At the HSE06 ΔSCF on r²SCAN geometries level, an In atom (with a share of the trapped electrons; neighbours O at 2.15, 2.19 and 2.33 Å; nearest metal In at 2.87 Å; 2.96 Å from the defect) at an O vacancy holding one H (charge -1; as H on metal; the missing O was bonded to 2 In, 1 Ga and 1 Zn; nearest metals Ga at 1.7 Å, Zn at 2.6 Å, In at 2.6 Å, In at 3.0 Å and Zn at 3.4 Å) in reduced-density amorphous InGaZnO₄ (ρ = 4.75 g cm⁻³) (remark: not checked against measurements; a learned potential made the glass; it may ionize in a larger cell; metals trap two of the electrons, and in HSE06 such forms are almost never as stable as charge +1; includes a lasting rearrangement of the glass; without the cell's charged background, about 0.2 eV higher per unit of positive charge) shows an In 3d core-level binding energy shift relative to the In average in the defect-free film of -0.85 eV.